DFT results

* excess La atom in non-crystalline La$_{2}$Si$_{2}$O$_{7}$, in charge state +3, mean value across supercells: HSE06 on r²SCAN geometries (remark: not checked against measurements; a learned potential made the glass) diffusion barrier for 10 Å of travel starting at the global-minimum site 4.17 eV
* excess Rh atom in non-crystalline ZrO$_{2}$, in charge state 0, mean value across supercells: r2SCAN meta-GGA (remark: not checked against measurements; a learned potential made the glass) diffusion barrier for 10 Å of travel starting at the global-minimum site 2.16 eV
* excess Co atom in non-crystalline LaAlO$_{3}$, in charge state +2, mean value across supercells: DD-PBE0 on r²SCAN geometries (remark: not checked against measurements; a learned potential made the glass; a lower path may be missing) diffusion barrier for 10 Å of travel starting at the global-minimum site 2.69 eV
* excess La atom in non-crystalline WO$_{3}$, in charge state +3, mean value across supercells: DD-PBE0 on r²SCAN geometries (remark: not checked against measurements; a learned potential made the glass; may be too low, as a lower state was found; a lower path may be missing) diffusion barrier for 10 Å of travel starting at the global-minimum site 2.30 eV
* isolated Rh atom dissolved in compacted a-SiO$_{2}$, in charge state +1, mean value across supercells: r2SCAN meta-GGA (remark: not checked against measurements; the glass is a bond-switching model) diffusion barrier for 10 Å of travel starting at the global-minimum site 1.04 eV
* excess Ni atom in non-crystalline HfAl$_{2}$O$_{5}$, in charge state +2, mean value across supercells: HSE06 on r²SCAN geometries (remark: not checked against measurements; a learned potential made the glass; a lower path may be missing) diffusion barrier for 10 Å of travel starting at the global-minimum site 2.36 eV
* excess Ni atom in non-crystalline Al$_{2}$SiO$_{5}$, in charge state 0, mean value across supercells: r2SCAN meta-GGA (remark: not checked against measurements; a learned potential made the glass) diffusion barrier for 10 Å of travel starting at the global-minimum site 1.64 eV
* excess K atom in non-crystalline HfSiO$_{4}$, in charge state +1, mean value across supercells: HSE06 on r²SCAN geometries (remark: not checked against measurements; a learned potential made the glass; a lower path may be missing) diffusion barrier for 10 Å of travel starting at the global-minimum site 2.82 eV